| Compound | Theory | Remark | Work of separation [J/m²] |
|---|---|---|---|
| RuB2(001)/BaZrO3(100) interface | r²SCAN+rVV10 | this method failed a lab check: work of separation | 2.18 |
| Ti(10-11)/AgInSe2(103) interface | r²SCAN+rVV10 | this method failed a lab check: work of separation | 3.19 |